Relaxed structures from a DFT study of these cases:
- N on O's site with added H near the interface of amorphous Al2O3 on amorphous InGa3Zn2O8
- N on O's site near the interface of amorphous Al2O3 on amorphous InGa3Zn2O8

They can include metastable forms and reference structures, such as a clean host or a free molecule. Learned potentials proposed many of the starting structures, and made any amorphous part.

A periodic cell (Al52Ga30HIn10NO157Zn20, charge +5, net moment 1 μB), relaxed in r2SCAN:
271
Lattice="11 0 0 0 11 0 0 0 25.3497" pbc="T T T"
Ga 8.261 3.877 0.184
O 7.765 9.368 0.217
In 2.497 3.798 0.321
O 0.285 9.867 0.291
O 5.442 7.038 0.39
Zn 7.388 0.322 0.656
Zn 3.659 0.661 0.764
Ga 5.58 5.189 0.905
Ga 9.519 9.129 0.875
O 8.799 5.469 1.032
Ga 3.395 7.204 1.024
O 5.873 3.227 1.147
In 10.86 6.189 1.219
O 1.482 7.671 1.229
O 3.657 5.291 1.289
O 9.014 2.798 1.49
Zn 10.955 2.878 1.618
O 0.388 1.012 1.712
O 3.009 2.316 1.734
Zn 1.454 9.601 1.898
O 3.219 10.279 2.027
O 8.911 10.574 2.07
O 6.217 0.467 2.261
O 0.564 4.528 2.346
O 9.73 7.82 2.271
Zn 8.151 6.455 2.602
Ga 6.033 2.236 2.656
O 5.925 5.493 2.784
O 3.923 7.712 2.75
Ga 10.237 0.416 3.022
O 7.085 8.011 3.01
Zn 8.798 3.733 3.099
Zn 4.171 4.685 3.238
In 7.218 10.014 3.418
Ga 2.75 2.051 3.511
Ga 5.542 7.209 3.5
O 0.281 9.851 3.529
Ga 3.832 10.099 3.703
O 4.585 2.762 3.845
O 7.285 2.721 3.916
O 0.783 6.837 3.92
Ga 10.502 8.13 3.914
O 9.965 1.868 4.147
Ga 1.012 4.94 4.071
O 8.874 5.341 4.07
Zn 2.655 7.217 4.21
O 2.839 0.531 4.537
O 1.613 3.032 4.532
O 2.902 5.291 4.531
O 5.418 9.782 4.536
O 8.536 10.743 4.886
O 2.933 8.935 5.021
Zn 1.396 10.188 5.043
Ga 8.272 1.6 5.074
O 5.173 7.172 5.322
Ga 5.459 2.738 5.509
O 9.946 8.203 5.638
Zn 10.85 2.768 5.71
O 0.344 4.783 5.832
O 6.544 1.295 5.899
In 8.09 4.878 5.911
Ga 4.568 8.802 6.03
O 6.115 4.324 6.059
O 8.857 2.881 6.379
In 2.365 4.082 6.401
Zn 10.661 6.503 6.56
O 3.983 2.501 6.718
Zn 5.011 5.805 6.665
In 9 9.703 6.682
Zn 2.523 0.886 6.835
O 0.953 10.601 6.804
O 4.347 10.554 6.952
Ga 6.14 0.018 7.115
O 1.163 2.446 7.231
O 6.977 9.391 7.251
O 8.986 5.979 7.351
O 1.133 7.365 7.434
O 3.427 5.27 7.644
Ga 0.85 9.094 7.843
O 9.039 0.442 7.894
O 4.272 8.181 7.854
In 8.162 2.299 8.348
O 6.061 6.159 8.262
Zn 2.77 6.929 8.285
Ga 4.52 2.126 8.464
O 6.176 1.288 8.559
O 10.076 9.161 8.598
Ga 3.879 9.903 8.709
O 3.263 0.869 8.943
Ga 0.508 2.656 8.921
In 6.325 8.094 8.857
Zn 8.931 5.241 9.098
O 2.14 9.389 9.099
O 9.863 3.346 9.337
O 7.394 3.978 9.311
Ga 5.837 4.87 9.504
Ga 9.764 10.95 9.586
O 4.531 3.476 9.733
O 1.626 3.936 9.747
O 5.418 9.806 9.784
O 0.275 1.045 9.855
O 10.216 6.396 10.148
Zn 1.851 0.044 10.157
O 7.855 7.591 10.157
Ga 9.591 8.119 10.156
Zn 6.54 0.306 10.371
O 8.363 1.034 10.381
Ga 2.995 3.265 10.724
O 2.413 6.824 10.793
O 5.631 5.952 11.039
In 0.67 5.384 11.058
O 10.159 9.677 11.065
In 9.341 2.658 11.382
O 2.753 9.94 11.491
O 2.68 1.725 11.638
Ga 4.023 6.32 11.693
Zn 7.564 6.303 11.801
Zn 4.002 0.126 12.017
Ga 2.25 8.317 12.03
O 5.673 0.843 12.059
O 0.201 3.534 12.067
O 5.729 3.561 12.076
O 8.305 4.383 12.052
O 3.187 4.613 12.226
H 2.362 4.995 12.643
O 10.318 1.152 12.693
Ga 1.133 1.65 12.722
Ga 10.775 10.039 12.8
O 3.689 7.554 12.995
O 8.061 7.604 13.043
O 0.727 8.358 13.082
N 5.51 3.32 13.182
O 0.835 5.723 13.264
O 1.345 10.942 13.534
Ga 6.472 1.026 13.672
O 8.031 2.049 13.734
Al 8.138 3.918 13.742
Al 0.355 4.118 13.844
O 1.695 2.862 13.999
Zn 3.628 3.657 13.983
Ga 7.185 8.544 14.223
O 9.613 10.13 14.202
O 9.725 3.999 14.442
O 6.834 4.856 14.355
Al 0.6 7.139 14.41
O 6.697 10.326 14.381
Ga 9.515 1.035 14.56
Al 3.751 7.499 14.821
O 4.094 5.606 14.971
O 5.703 7.562 15.071
O 3.266 9.286 15.139
Al 1.901 10.492 15.161
O 5.615 1.447 15.33
O 2.075 6.863 15.318
Al 5.793 5.614 15.528
O 10.275 7.528 15.545
O 10.721 1.958 15.741
O 3.295 3.396 15.847
O 0.883 4.317 15.79
Al 9.778 9.36 15.816
Al 1.595 2.468 15.9
O 2.426 0.929 15.981
Al 2.538 5.209 15.958
Al 6.587 0.076 16.111
O 8.507 0.177 16.13
O 8.066 8.448 16.055
O 0.523 9.838 16.101
Al 10.023 3.647 16.247
Al 4.787 2.614 16.458
O 8.337 2.896 16.632
Al 8.932 6.89 16.591
O 5.79 4.07 16.66
O 9.1 5.155 16.666
Al 3.952 9.396 16.783
O 5.63 9.788 16.761
O 6.891 6.31 16.943
Al 6.239 8.092 16.866
O 4.213 7.657 17.111
Al 7.475 4.361 17.162
Al 8.393 1.373 17.434
O 6.726 1.013 17.743
O 2.67 5.344 17.69
O 2.826 10.181 17.745
O 1.631 2.569 17.837
Al 1.072 9.63 17.842
O 4.292 1.809 17.957
O 10.4 3.467 18.125
Al 2.673 0.948 18.206
O 1.493 7.923 18.187
Al 2.997 7.008 18.275
O 10.31 9.145 18.326
Al 1.362 4.335 18.448
O 9.076 6.871 18.488
O 6.777 8.291 18.543
O 0.871 0.265 18.581
O 0.228 5.694 18.627
O 9.442 0.955 18.707
Al 0.014 1.861 18.669
O 7.712 4.752 18.892
Al 9.591 4.965 18.874
Al 7.284 6.619 18.887
Al 10.888 7.439 18.949
Al 5.643 1.54 19.055
Al 9.57 10.321 19.458
O 4.625 9.128 19.755
Al 6.348 9.569 19.782
O 3.542 6.695 19.911
O 2.944 0.67 20.02
O 6.229 2.824 20.141
O 1.977 4.177 20.142
O 6.043 6.257 20.084
O 8.068 9.934 20.185
O 5.97 0.359 20.292
O 0.477 1.921 20.357
Al 1.139 0.168 20.512
O 1.863 9.475 20.507
Al 6.154 4.554 20.598
O 9.77 4.768 20.629
O 0.073 7.385 20.711
Al 3.542 10.091 20.783
Al 2.995 5.401 20.922
Al 4.938 7.587 20.867
O 10.474 10.475 20.904
Al 1.389 2.974 21.324
O 4.433 4.444 21.387
O 6.393 8.616 21.407
Al 6.752 1.588 21.512
Al 0.052 5.755 21.559
Al 1.626 8.06 21.581
O 3.521 8.373 21.929
Al 7.769 9.576 21.912
O 8.388 2.319 21.951
O 7.25 4.82 22.014
O 1.818 6.219 21.952
Al 8.919 4.161 22.087
O 1.176 0.294 22.339
O 2.705 2.436 22.391
O 0.416 3.982 22.361
O 4.022 10.906 22.449
Al 10.72 10.198 22.649
O 7.075 0.066 22.688
Al 4.225 3.247 22.651
O 5.694 2.307 22.799
O 5.106 6.605 22.795
O 9.188 9.047 22.795
O 9.812 5.911 22.861
Al 2.617 0.771 23.09
O 0.82 8.752 23.085
Al 6.579 5.815 23.317
Al 4.2 7.958 23.487
Al 5.453 10.816 23.493
Al 8.818 1.723 23.575
Al 9.297 7.428 23.558
O 10.101 0.542 23.939
O 9.331 3.558 23.922
O 7.58 7.135 23.953
Al 0.08 4.008 24.057
O 5.418 9.139 24.09
O 4.158 3.493 24.402
Al 5.783 2.565 24.716
O 6.627 4.602 24.679
O 2.914 7.888 24.669
O 2.243 0.513 24.768
O 7.562 1.927 24.824
Al 1.082 8.328 24.809
O 5.216 0.822 24.946
O 0.669 2.62 25.025
O 0.954 5.186 25.008
O 10.28 7.679 25.014
Al 6.597 8.19 25.014
Al 0.516 0.731 25.235

A periodic cell (Al52Ga30HIn10NO157Zn20, charge +5, net moment 1 μB), relaxed in r2SCAN:
271
Lattice="11 0 0 0 11 0 0 0 25.3497" pbc="T T T"
Ga 8.255 3.847 0.189
O 7.758 9.356 0.229
In 2.485 3.79 0.335
O 0.285 9.846 0.275
O 5.426 7.022 0.408
Zn 7.391 0.317 0.663
Zn 3.671 0.656 0.771
Ga 5.567 5.171 0.919
Ga 9.514 9.112 0.883
O 8.794 5.427 1.069
Ga 3.383 7.188 1.054
O 5.855 3.212 1.157
In 10.859 6.159 1.248
O 1.47 7.652 1.247
O 3.646 5.277 1.317
O 9.016 2.771 1.496
Zn 10.951 2.844 1.634
O 0.398 0.98 1.711
O 3.023 2.308 1.74
Zn 1.462 9.603 1.875
O 3.229 10.267 2.03
O 8.913 10.559 2.068
O 6.218 0.451 2.272
O 9.721 7.796 2.282
O 0.581 4.489 2.36
Zn 8.138 6.462 2.607
Ga 6.044 2.222 2.667
O 5.922 5.478 2.796
O 3.916 7.718 2.782
Ga 10.244 0.385 3.025
O 7.061 8.009 2.997
Zn 8.792 3.778 3.067
Zn 4.184 4.653 3.266
In 7.217 10.004 3.433
Ga 2.77 2.025 3.508
Ga 5.539 7.186 3.519
O 0.288 9.81 3.503
Ga 3.846 10.018 3.694
O 4.598 2.731 3.873
O 7.321 2.725 3.886
O 0.801 6.785 3.912
Ga 10.524 8.08 3.91
Ga 1.044 4.886 4.09
O 8.872 5.362 4.078
O 10.012 1.835 4.152
Zn 2.664 7.173 4.268
O 2.856 0.489 4.524
O 1.654 2.994 4.557
O 2.923 5.255 4.564
O 5.421 9.762 4.578
O 8.57 10.727 4.864
Ga 8.296 1.595 5.032
O 2.947 8.904 5.049
Zn 1.377 10.115 5.018
O 5.184 7.14 5.338
Ga 5.46 2.7 5.545
O 10.034 8.204 5.648
Zn 10.888 2.718 5.729
O 6.551 1.241 5.819
O 0.369 4.74 5.85
In 8.103 4.875 5.92
O 6.131 4.281 6.076
Ga 4.575 8.765 6.067
O 8.868 2.871 6.342
In 2.376 4.081 6.477
Zn 2.615 0.871 6.586
Zn 10.725 6.482 6.584
Zn 5.029 5.775 6.696
In 9.059 9.697 6.665
O 4.009 2.421 6.794
O 1.041 10.601 6.78
O 4.354 10.565 7.022
Ga 6.182 10.974 7.06
O 1.24 2.379 7.222
O 7.038 9.356 7.215
O 9.031 5.978 7.338
O 1.244 7.346 7.374
O 3.448 5.294 7.67
Ga 0.943 9.07 7.782
O 9.132 0.433 7.855
O 4.37 8.142 7.874
O 6.165 6.057 8.247
In 8.231 2.296 8.303
Zn 2.812 6.938 8.423
O 6.29 1.247 8.492
Ga 4.598 2.025 8.529
O 10.179 9.152 8.57
In 6.454 7.994 8.824
Ga 4.012 9.85 8.786
Ga 0.607 2.645 8.925
O 2.234 9.357 9.049
Zn 9.044 5.292 9.114
O 9.941 3.324 9.217
O 3.613 0.738 9.413
O 7.54 3.944 9.44
Ga 5.952 4.824 9.555
Ga 9.838 10.948 9.55
O 4.656 3.435 9.717
O 1.751 3.915 9.657
O 5.606 9.684 9.777
O 0.357 1.029 9.862
O 10.464 6.382 10.084
O 8.03 7.396 10.062
Ga 9.732 8.055 10.099
Zn 1.831 10.922 10.127
Zn 6.683 0.214 10.279
O 8.449 1.034 10.332
Ga 3.107 3.343 10.731
O 2.542 6.951 10.699
O 5.687 5.962 11.037
O 10.174 9.659 11.033
In 0.97 5.451 11.072
In 9.285 2.791 11.24
O 2.82 9.998 11.505
Zn 4.021 0.4 11.603
Ga 4.045 6.257 11.708
O 2.719 1.899 11.796
Zn 7.578 6.307 11.825
O 5.792 0.85 11.913
O 0.173 3.622 11.857
Ga 2.349 8.38 12.042
O 3.138 4.666 12.064
O 5.723 3.524 12.176
O 8.271 4.383 12.154
O 10.218 1.396 12.706
Ga 1.084 1.731 12.701
Ga 10.73 9.974 12.773
O 3.711 7.527 12.996
O 7.986 7.74 12.951
O 0.802 8.415 13.102
O 0.496 5.841 13.25
N 5.385 3.329 13.259
O 1.195 10.987 13.416
Ga 6.526 0.916 13.521
Al 0.137 4.188 13.543
Zn 3.332 3.852 13.822
Al 8.093 3.893 13.833
O 7.902 2.038 13.932
O 1.439 3.046 14.016
Ga 7.12 8.516 14.246
O 9.559 10.206 14.158
Al 0.523 7.183 14.402
O 6.635 10.344 14.417
Ga 9.56 1.116 14.509
O 9.716 3.942 14.484
O 6.888 4.915 14.476
Al 3.693 7.487 14.807
O 4.067 5.648 15.014
Al 1.857 10.512 15.011
O 5.651 7.589 15.092
O 3.193 9.269 15.114
H 4.351 0.978 15.202
O 5.273 1.365 15.344
O 2.003 6.826 15.28
O 2.565 1.014 15.495
Al 5.755 5.637 15.56
O 10.235 7.641 15.559
O 10.705 1.92 15.812
O 3.227 3.456 15.768
Al 9.697 9.478 15.82
Al 1.571 2.459 15.862
Al 2.498 5.223 15.992
O 7.989 8.458 16.046
Al 6.59 0.044 16.133
O 0.486 9.963 16.052
O 8.503 0.101 16.186
O 0.885 4.28 16.206
Al 10.068 3.67 16.29
Al 4.65 2.733 16.528
Al 8.927 6.944 16.608
O 8.368 2.927 16.655
O 5.769 4.06 16.681
O 9.103 5.196 16.675
Al 3.875 9.442 16.757
O 5.563 9.821 16.775
Al 6.154 8.104 16.889
O 6.819 6.322 16.979
Al 7.473 4.392 17.143
O 4.163 7.723 17.134
Al 8.413 1.383 17.411
O 6.697 1.109 17.639
O 2.762 10.379 17.612
O 2.701 5.381 17.718
O 1.632 2.412 17.82
Al 1.025 9.699 17.778
O 4.249 1.869 18.024
O 10.419 3.472 18.201
O 1.494 8.012 18.171
Al 1.262 4.345 18.268
Al 2.971 7.044 18.291
O 10.27 9.174 18.277
Al 2.67 0.989 18.426
O 9.033 6.918 18.496
O 0.194 5.756 18.582
O 6.72 8.31 18.551
O 0.818 0.213 18.705
O 9.404 0.966 18.732
Al 10.997 1.841 18.717
O 7.699 4.773 18.881
Al 9.572 5.003 18.875
Al 7.248 6.635 18.881
Al 10.874 7.485 18.933
Al 5.681 1.585 19.026
Al 9.56 10.324 19.471
O 4.586 9.152 19.787
Al 6.317 9.575 19.799
O 3.518 6.724 19.921
O 1.908 4.163 20.044
O 2.922 0.648 20.146
O 6.241 2.845 20.138
O 6.023 6.266 20.096
O 5.999 0.384 20.241
O 8.055 9.903 20.185
O 0.452 1.885 20.411
Al 1.088 0.125 20.589
Al 6.135 4.567 20.606
O 9.743 4.791 20.625
O 1.842 9.454 20.564
O 0.052 7.394 20.698
Al 2.945 5.369 20.835
Al 4.916 7.58 20.889
Al 3.511 10.048 20.874
O 10.425 10.445 20.954
Al 1.364 3.004 21.293
O 4.389 4.436 21.351
O 6.361 8.627 21.425
Al 6.742 1.597 21.511
Al 0.023 5.761 21.542
Al 1.603 8.026 21.597
O 1.797 6.186 21.912
Al 7.757 9.57 21.915
O 8.379 2.32 21.956
O 7.234 4.816 22.022
O 3.511 8.361 21.967
Al 8.911 4.164 22.087
O 1.153 0.24 22.406
O 2.669 2.446 22.381
O 0.386 3.985 22.351
O 4.011 10.903 22.489
Al 4.194 3.258 22.642
O 7.052 0.065 22.678
Al 10.687 10.157 22.697
O 5.673 2.323 22.789
O 5.1 6.587 22.812
O 9.153 9.031 22.832
O 9.796 5.909 22.862
Al 2.6 0.785 23.103
O 0.783 8.689 23.102
Al 6.571 5.799 23.335
Al 4.197 7.931 23.518
Al 5.449 10.8 23.515
Al 8.814 1.724 23.578
Al 9.281 7.41 23.582
O 9.325 3.556 23.927
O 10.075 0.529 23.964
O 7.569 7.11 23.988
Al 0.075 4.003 24.054
O 5.41 9.124 24.114
O 4.138 3.49 24.4
Al 5.771 2.569 24.711
O 6.615 4.581 24.692
O 2.903 7.861 24.69
O 2.249 0.53 24.787
O 7.553 1.929 24.825
Al 1.069 8.286 24.824
O 5.226 0.821 24.954
O 0.659 2.614 25.028
O 0.945 5.181 25.014
O 10.261 7.65 25.043
Al 6.588 8.175 25.039
Al 0.513 0.72 25.233

A periodic cell (Al52Ga30HIn10NO157Zn20, charge +5, net moment 1 μB), relaxed in r2SCAN:
271
Lattice="11 0 0 0 11 0 0 0 25.3497" pbc="T T T"
Ga 8.248 3.875 0.19
O 7.755 9.382 0.207
In 2.482 3.81 0.345
O 0.265 9.871 0.278
O 5.42 7.051 0.379
Zn 7.395 0.334 0.659
Zn 3.643 0.665 0.752
Ga 5.57 5.203 0.904
Ga 9.508 9.132 0.867
O 8.8 5.462 1.042
Ga 3.385 7.22 1.019
O 5.881 3.242 1.15
In 10.862 6.19 1.225
O 1.471 7.68 1.222
O 3.651 5.305 1.298
O 9.004 2.799 1.496
Zn 10.945 2.862 1.639
O 0.377 0.996 1.72
O 3.013 2.312 1.726
Zn 1.434 9.618 1.882
O 3.213 10.259 1.988
O 8.905 10.584 2.049
O 6.218 0.484 2.26
O 0.578 4.515 2.337
O 9.725 7.823 2.262
Zn 8.146 6.463 2.6
Ga 6.047 2.251 2.657
O 3.921 7.721 2.748
O 5.933 5.512 2.776
Ga 10.216 0.409 3.038
O 7.083 8.025 2.973
Zn 8.801 3.77 3.09
Zn 4.186 4.703 3.245
In 7.218 10.024 3.406
Ga 2.775 2.055 3.504
Ga 5.547 7.229 3.494
O 0.273 9.844 3.521
Ga 3.835 10.071 3.658
O 4.599 2.783 3.839
O 7.297 2.756 3.912
O 0.786 6.812 3.884
Ga 10.514 8.112 3.899
O 9.98 1.895 4.139
Ga 1.03 4.919 4.066
O 8.877 5.367 4.081
Zn 2.646 7.21 4.202
O 2.871 0.522 4.503
O 1.638 3.034 4.52
O 2.915 5.295 4.541
O 5.415 9.745 4.493
O 8.59 10.763 4.821
O 2.926 8.931 4.996
Zn 1.411 10.214 5.005
Ga 8.284 1.621 5.059
O 5.197 7.158 5.317
Ga 5.481 2.745 5.501
O 9.965 8.173 5.624
Zn 10.868 2.762 5.705
O 6.542 1.265 5.818
O 0.361 4.77 5.83
In 8.109 4.889 5.927
Ga 4.554 8.785 5.998
O 6.14 4.315 6.093
O 8.848 2.883 6.39
In 2.396 4.089 6.407
Zn 10.692 6.489 6.57
In 9.052 9.714 6.619
O 4.017 2.499 6.714
Zn 5.017 5.803 6.676
Zn 2.575 0.873 6.811
O 0.981 10.597 6.773
O 4.365 10.534 6.917
Ga 6.154 0.018 7.066
O 7.013 9.398 7.128
O 1.21 2.42 7.18
O 9.025 5.96 7.385
O 1.196 7.337 7.403
O 3.453 5.268 7.668
O 9.09 0.427 7.823
O 4.284 8.148 7.815
Ga 0.911 9.07 7.783
O 6.142 6.123 8.252
In 8.197 2.28 8.367
Zn 2.773 6.897 8.4
O 6.226 1.282 8.51
Ga 4.558 2.124 8.465
O 10.138 9.123 8.547
In 6.362 8.103 8.687
Ga 3.901 9.886 8.678
O 3.299 0.854 8.909
Ga 0.602 2.65 8.876
Zn 9.085 5.174 9.113
O 2.164 9.395 9.066
O 9.924 3.296 9.26
O 7.461 3.986 9.473
Ga 5.867 4.87 9.523
Ga 9.814 10.856 9.495
O 4.627 3.443 9.75
O 1.704 3.88 9.729
O 5.463 9.768 9.694
O 0.269 1.045 9.831
Zn 1.876 0.059 10.143
O 7.892 7.867 10.079
Ga 9.712 8.075 10.131
O 10.286 6.345 10.193
Zn 6.598 0.226 10.332
O 8.425 0.934 10.307
O 2.431 6.826 10.731
Ga 3.078 3.249 10.774
O 5.598 6.006 11.028
O 10.253 9.642 11.036
H 7.812 3.989 11.145
In 0.813 5.345 11.154
In 9.681 2.358 11.269
O 2.732 9.918 11.469
O 2.714 1.645 11.606
Ga 3.935 6.162 11.746
Zn 7.1 7.058 11.653
O 8.461 3.996 11.89
Zn 4.019 0.072 11.984
O 5.727 0.654 12.005
O 0.286 3.471 12.043
Ga 2.263 8.29 11.997
O 3.181 4.524 12.122
O 10.472 1.022 12.702
Ga 1.28 1.577 12.809
Ga 10.837 10.026 12.812
O 6.19 3.151 12.911
O 3.681 7.516 12.979
O 7.967 7.655 13.114
O 0.745 8.354 13.057
O 0.553 5.752 13.28
Ga 6.404 1.048 13.631
Al 8.046 3.605 13.58
N 5.605 4.068 13.602
O 1.457 10.896 13.628
O 8.103 1.802 13.765
Al 0.285 4.097 13.797
Zn 3.549 3.898 13.913
O 1.642 2.859 14.043
O 6.651 4.816 14.238
O 9.654 10.079 14.228
O 9.616 3.869 14.32
Ga 7.143 8.616 14.325
Al 0.511 7.146 14.38
O 6.641 10.364 14.439
Ga 9.544 0.945 14.616
Al 3.684 7.533 14.8
O 4.036 5.712 15.066
O 5.673 7.593 15.12
O 3.281 9.293 15.21
O 5.568 1.489 15.309
O 1.997 6.897 15.282
Al 1.919 10.503 15.278
O 10.251 7.563 15.575
Al 5.699 5.715 15.655
O 10.691 1.942 15.766
O 3.228 3.471 15.809
O 0.776 4.346 15.768
Al 1.543 2.526 15.906
Al 9.765 9.383 15.887
Al 2.437 5.261 15.954
Al 6.55 0.13 16.125
O 2.385 0.981 16.109
O 8.033 8.436 16.096
O 8.526 0.104 16.198
Al 9.924 3.633 16.167
O 0.515 9.853 16.169
Al 4.712 2.66 16.401
O 8.941 5.147 16.445
O 8.239 2.849 16.523
O 5.761 4.104 16.61
Al 8.921 6.875 16.565
O 5.635 9.827 16.835
Al 6.242 8.131 16.934
Al 3.967 9.388 16.853
O 6.816 6.334 16.996
Al 7.45 4.316 17.144
O 4.247 7.676 17.215
Al 8.395 1.381 17.435
O 6.71 1.066 17.738
O 2.682 5.385 17.686
O 2.802 10.174 17.767
O 4.257 1.868 17.934
O 1.557 2.657 17.863
Al 1.055 9.622 17.906
O 10.171 3.407 18.062
Al 2.635 0.972 18.155
O 1.476 7.893 18.205
Al 3.01 7.028 18.32
O 9.094 6.797 18.439
O 10.292 9.122 18.361
Al 1.474 4.368 18.512
O 0.846 0.302 18.573
O 0.22 5.604 18.647
O 6.818 8.294 18.599
O 9.409 0.942 18.732
Al 10.955 1.898 18.661
O 7.714 4.73 18.858
Al 9.579 4.886 18.924
Al 7.279 6.591 18.878
Al 10.873 7.386 18.937
Al 5.607 1.573 19.038
Al 9.546 10.317 19.471
O 4.618 9.138 19.756
Al 6.341 9.589 19.798
O 2.925 0.696 19.995
O 3.535 6.697 19.956
O 6.185 2.85 20.148
O 6.038 6.251 20.088
O 2.029 4.194 20.196
O 8.05 9.959 20.219
O 5.948 0.385 20.277
O 0.451 1.968 20.348
Al 1.119 0.203 20.493
O 1.838 9.493 20.474
Al 6.106 4.563 20.641
O 9.755 4.75 20.667
O 0.064 7.36 20.7
Al 3.522 10.115 20.762
Al 4.937 7.603 20.881
O 10.465 10.492 20.904
Al 2.997 5.436 21.009
Al 1.387 2.979 21.341
O 6.371 8.639 21.428
Al 6.728 1.601 21.502
O 4.424 4.465 21.454
Al 0.041 5.755 21.593
Al 1.604 8.084 21.572
O 3.494 8.409 21.923
Al 7.753 9.589 21.933
O 8.358 2.336 21.952
O 7.221 4.836 22.034
O 1.798 6.254 21.998
Al 8.883 4.172 22.116
O 1.165 0.318 22.32
O 2.696 2.436 22.408
O 0.439 4.005 22.382
O 4.011 10.924 22.438
Al 10.708 10.218 22.645
O 7.065 0.086 22.694
Al 4.21 3.241 22.682
O 5.68 2.308 22.81
O 5.083 6.642 22.782
O 9.178 9.057 22.8
O 9.781 5.919 22.87
Al 2.603 0.769 23.09
O 0.807 8.776 23.076
Al 6.548 5.84 23.328
Al 4.176 7.996 23.48
Al 5.439 10.841 23.491
Al 8.793 1.722 23.567
Al 9.275 7.439 23.564
O 10.088 0.553 23.931
O 9.323 3.559 23.922
O 7.556 7.157 23.956
Al 0.074 3.999 24.07
O 5.397 9.165 24.094
O 4.148 3.498 24.426
Al 5.772 2.571 24.73
O 6.615 4.623 24.683
O 2.896 7.904 24.663
O 2.222 0.502 24.762
O 7.552 1.941 24.828
Al 1.066 8.336 24.799
O 5.204 0.834 24.95
O 0.659 2.615 25.038
O 0.944 5.187 25.012
O 10.271 7.678 25.011
Al 6.574 8.213 25.017
Al 0.499 0.733 25.239
